Calculated properties

Formula, Symmetry, Theory, Result
Ba₄CoCuAg₂N₂, "I4/mmm, No. 139", PBEsol, single-crystal elastic constant C33 198.6 GPa; single-crystal elastic constant C44 21.03 GPa; Poisson's ratio (Hill) 0.282; vL (polycrystal) 3.853 km/s; polycrystalline transverse sound velocity 2.122 km/s; θD from elastic constants 246.4 K
ZnSnBi₂, "I-42d, No. 122", PBEsol, single-crystal elastic constant C33 55.51 GPa; single-crystal elastic constant C44 20.62 GPa; Poisson's ratio (Hill) 0.326; vL (polycrystal) 2.885 km/s; polycrystalline transverse sound velocity 1.466 km/s; θD from elastic constants 150.8 K
CaY₂InS, "P4/mmm, No. 123", HSE06, single-crystal elastic constant C33 127.3 GPa; single-crystal elastic constant C44 24.20 GPa; Poisson's ratio (Hill) 0.231; vL (polycrystal) 5.016 km/s; polycrystalline transverse sound velocity 2.968 km/s; θD from elastic constants 322.2 K
MgCd2Zn5O8, P3m1, PBEsol, single-crystal elastic constant C33 208.8 GPa; single-crystal elastic constant C44 25.92 GPa; Poisson's ratio (Hill) 0.382; vL (polycrystal) 5.452 km/s; polycrystalline transverse sound velocity 2.385 km/s; θD from elastic constants 343.1 K
ZrNbN₂, "P-6, No. 174", PBEsol, single-crystal elastic constant C33 509.7 GPa; single-crystal elastic constant C44 138.0 GPa; Poisson's ratio (Hill) 0.278; vL (polycrystal) 7.773 km/s; polycrystalline transverse sound velocity 4.309 km/s; θD from elastic constants 624.0 K
Hf₂CSe, "R3m, No. 160", PBEsol, "single-crystal elastic constant C33 335.5 GPa; single-crystal elastic constant C44 145.4 GPa; direction-averaged Drude plasma frequency 2.248 eV; ħω_p,ab 2.367 eV; c-axis Drude plasma frequency 1.989 eV; ⟨ρλ⟩ (orientational average) 48.16 10⁻¹⁶ Ω m²"
CsLiTe, "P-6m2, No. 187", PBEsol, single-crystal elastic constant C33 31.46 GPa; single-crystal elastic constant C44 9.96 GPa; Poisson's ratio (Hill) 0.240; vL (polycrystal) 2.840 km/s; polycrystalline transverse sound velocity 1.661 km/s; θD from elastic constants 166.1 K
YCuOTe, P4/nmm, HISS, single-crystal elastic constant C33 111.9 GPa; single-crystal elastic constant C44 25.37 GPa; Poisson's ratio (Hill) 0.299; vL (polycrystal) 4.454 km/s; polycrystalline transverse sound velocity 2.385 km/s; θD from elastic constants 298.9 K
BaAl₃Si, "I4mm, No. 107", PBEsol, single-crystal elastic constant C33 96.47 GPa; single-crystal elastic constant C44 56.02 GPa; highest Gamma-point phonon wavenumber of the calculated cell 339.0 cm-1; Poisson's ratio (Hill) 0.255; vL (polycrystal) 5.323 km/s; polycrystalline transverse sound velocity 3.051 km/s
BaNi3Cu2, P6/mmm, HSE06, single-crystal elastic constant C33 187.5 GPa; single-crystal elastic constant C44 46.11 GPa; Poisson's ratio (Hill) 0.301; vL (polycrystal) 4.392 km/s; polycrystalline transverse sound velocity 2.343 km/s; θD from elastic constants 312.2 K
HfPdCuSi₂, "I-4m2, No. 119", PBEsol, "single-crystal elastic constant C33 281.3 GPa; single-crystal elastic constant C44 82.59 GPa; direction-averaged Drude plasma frequency 4.515 eV; ħω_p,ab 4.528 eV; c-axis Drude plasma frequency 4.490 eV; ⟨ρλ⟩ (orientational average) 15.82 10⁻¹⁶ Ω m²"
Sr5LaMg2Ag4, I4/mmm, PBEsol, single-crystal elastic constant C33 35.30 GPa; single-crystal elastic constant C44 20.25 GPa; Poisson's ratio (Hill) 0.287; vL (polycrystal) 3.196 km/s; polycrystalline transverse sound velocity 1.746 km/s; θD from elastic constants 186.6 K